DFT results

C4H10N4Na2O7 (space group P-1) / r²SCAN+rVV10 / elastic stiffness constant C11 36.8 GPa / elastic stiffness constant C12 17.6 GPa / elastic stiffness constant C13 14.4 GPa / elastic stiffness constant C22 30.3 GPa / elastic stiffness constant C23 20.0 GPa / elastic stiffness constant C33 34.8 GPa
BiSb7 (space group Pm) / r²SCAN+rVV10 / elastic stiffness constant C44 51.2 GPa / elastic stiffness constant C55 17.7 GPa / elastic stiffness constant C66 14.8 GPa / elastic stiffness constant C15 17.3 GPa / elastic stiffness constant C25 7.0 GPa / elastic stiffness constant C35 5.2 GPa
WPd2Pt2 (space group C2/m) / DFT-r2SCAN / elastic stiffness constant C11 407 GPa / elastic stiffness constant C12 232 GPa / elastic stiffness constant C13 173 GPa / elastic stiffness constant C22 368 GPa / elastic stiffness constant C23 208 GPa / elastic stiffness constant C33 370 GPa
Na2Ba2UO2S4 (space group P-1) / DFT-r2SCAN / elastic stiffness constant C44 25.6 GPa / elastic stiffness constant C55 24.7 GPa / elastic stiffness constant C66 17.6 GPa / elastic stiffness constant C14 -4.3 GPa / elastic stiffness constant C15 -1.7 GPa / elastic stiffness constant C16 1.6 GPa
YAg2Zn (space group Cmcm) / DFT-r2SCAN / elastic stiffness constant C11 73.9 GPa / elastic stiffness constant C12 67.4 GPa / elastic stiffness constant C13 64.7 GPa / elastic stiffness constant C22 128 GPa / elastic stiffness constant C23 80.9 GPa / elastic stiffness constant C33 115 GPa
aluminum antimonate (space group Pnc2) / DFT-r2SCAN / elastic stiffness constant C44 162 GPa / elastic stiffness constant C55 117 GPa / elastic stiffness constant C66 136 GPa
BOS (space group P1) / r²SCAN+rVV10 / elastic stiffness constant C24 -2.3 GPa / elastic stiffness constant C25 0.6 GPa / elastic stiffness constant C26 1.0 GPa / elastic stiffness constant C34 -8.0 GPa / elastic stiffness constant C35 0.1 GPa / elastic stiffness constant C36 0.4 GPa
YZr2 (space group Cmcm) / DFT-r2SCAN / elastic stiffness constant C44 32.3 GPa / elastic stiffness constant C55 34.5 GPa / elastic stiffness constant C66 40.1 GPa
Tl2PuBr6 (space group P-31m) / r²SCAN+rVV10 / elastic stiffness constant C11 19.9 GPa / elastic stiffness constant C12 15.7 GPa / elastic stiffness constant C13 4.9 GPa / elastic stiffness constant C33 14.3 GPa / elastic stiffness constant C44 2.3 GPa / elastic stiffness constant C15 2.2 GPa
BaVO3 (space group P1) / r²SCAN+U / elastic stiffness constant C44 55.0 GPa / elastic stiffness constant C55 53.2 GPa / elastic stiffness constant C66 78.6 GPa / elastic stiffness constant C14 -2.6 GPa / elastic stiffness constant C15 -2.7 GPa / elastic stiffness constant C16 2.0 GPa
β-titanium hydrogen phosphate / r²SCAN+rVV10 / elastic stiffness constant C44 18.6 GPa / elastic stiffness constant C55 37.4 GPa / elastic stiffness constant C66 17.2 GPa / elastic stiffness constant C15 17.9 GPa / elastic stiffness constant C25 3.7 GPa / elastic stiffness constant C35 -0.4 GPa
Ca2MnTaO6 (space group P-1) / r²SCAN+U / elastic stiffness constant C11 288 GPa / elastic stiffness constant C12 124 GPa / elastic stiffness constant C13 112 GPa / elastic stiffness constant C22 297 GPa / elastic stiffness constant C23 115 GPa / elastic stiffness constant C33 218 GPa
ZrP2S6 (space group Fdd2) / r²SCAN+rVV10 (remark: elastically unstable) / elastic stiffness constant C44 4.0 GPa / elastic stiffness constant C55 -0.7 GPa / elastic stiffness constant C66 9.3 GPa
Rh5PdIn6 (space group Cmmm) / DFT-r2SCAN (remark: elastically unstable) / elastic stiffness constant C11 262 GPa / elastic stiffness constant C12 92.8 GPa / elastic stiffness constant C13 139 GPa / elastic stiffness constant C22 259 GPa / elastic stiffness constant C23 138 GPa / elastic stiffness constant C33 219 GPa
Ta4Mo3Rh (space group Pmmm) / DFT-r2SCAN / elastic stiffness constant C44 144 GPa / elastic stiffness constant C55 74.1 GPa / elastic stiffness constant C66 85.4 GPa
Sr2PdGe2 (space group C2/m) / DFT-r2SCAN / elastic stiffness constant C11 68.5 GPa / elastic stiffness constant C12 38.9 GPa / elastic stiffness constant C13 29.8 GPa / elastic stiffness constant C22 87.7 GPa / elastic stiffness constant C23 41.9 GPa / elastic stiffness constant C33 91.5 GPa